formula; space group; system; method; remark; result
Sr4PtO6; R-3c; -; DFT-r2SCAN; -; "thermal expansion coefficient along the a axis at 300 K 12.9 ppm/°C; linear thermal expansion coefficient α_b at 300 K 12.9 ppm/°C; c-axis CTE at 300 K 9.8 ppm/°C"
NaNbSe2; P63/mmc; -; DFT-r2SCAN; -; "wavenumber ν̃ of the most intense IR line 210 cm^-1; maximum IR mode intensity 165 km/mol; total intensity of the IR-active modes 253 km/mol; highest infrared-active longitudinal optical mode frequency 310 cm^-1"
monoclinic Y₄N₂Te₂S; C2/m, #12; holes; HSE06 + SOC; -; "Seebeck coefficient at 600 K and a carrier concentration of 1e+18 cm⁻³ 569 μV/K; Seebeck coefficient at 600 K and a carrier concentration of 1e+19 cm⁻³ 372 μV/K; Seebeck coefficient at 600 K and a carrier concentration of 1e+20 cm⁻³ 184 μV/K; Seebeck coefficient at 600 K and a carrier concentration of 1e+21 cm⁻³ 70 μV/K"
rhombohedral In₄SnS₈; R3m, #160; holes; r²SCAN + SOC; The undoped crystal's own electrons and holes change the coefficient by 10 μV/K or more up to 10¹⁸ per cm³ at 600 K and up to 10¹⁹ at 900 K, and the second set's often at heavier doping and lower temperature too. Those values, of which some even have their sign reversed, hang on the gap, and on giving electrons and holes the same relaxation time. r2SCAN usually makes a gap too narrow. HSE06 gives these bands a gap of 1.26 eV; "highest power factor normalised by the relaxation time at 300 K 21 ×10¹⁰ W/(m K² s); highest power factor normalised by the relaxation time at 600 K 31 ×10¹⁰ W/(m K² s); highest power factor normalised by the relaxation time at 900 K 40 ×10¹⁰ W/(m K² s)"